[PBEsol] trigonal Ta₃WC₂ (space group P3m1, #156), neutral vacancy on the C sublattice (next to 3 Ta and 3 W), 24-atom cell: D(E) averaged from about 0.4 eV below to about 0.4 eV above EF = 0.494 states/eV per atom
[r2SCAN] monoclinic Pt₃PdGeSi₃ (space group Pm, #6), neutral Pt-on-Pd antisite defect, 32-atom cell: D(E) averaged from about 0.4 eV below to about 0.4 eV above EF = 0.232 states/eV per atom
[PBE] orthorhombic ordered Hf₀.₅Zr₀.₅H₂ (space group Imma, #74), substitutional Nb impurity at the Zr site (site 2 of 2), 1 in 4: D(E) averaged from about 0.4 eV below to about 0.4 eV above EF = 0.294 states/eV per atom
[rev-vdW-DF2] orthorhombic ordered Sn₀.₅Ge₀.₅ (space group Fmmm, #69), under +3% of biaxial strain in the (001) plane: D(E) averaged from about 0.4 eV below to about 0.4 eV above EF = 0.480 states/eV per atom
[LDA (VWN)] A15 Nb3Sn (space group Pm-3n) (remark: doubtful): D(E) averaged from about 0.4 eV below to about 0.4 eV above EF = 1.082 states/eV per atom
[RPBE] hexagonal In₂Bi (space group P6₃/mmc, #194), neutral vacancy on the In sublattice (11-fold site), 36-atom cell: D(E) averaged from about 0.4 eV below to about 0.4 eV above EF = 0.451 states/eV per atom
[r2SCAN] tetragonal ThTc₂Si₂ (space group I4/mmm, #139), substitutional Y impurity at the Th site, under +1.6% of biaxial strain in the (001) plane (on the ordered crystal's own axes), 1 in 5: D(E) averaged from about 0.4 eV below to about 0.4 eV above EF = 0.824 states/eV per atom
[AM05] HfRuP (space group P31m): D(E) averaged from about 0.4 eV below to about 0.4 eV above EF = 0.498 states/eV per atom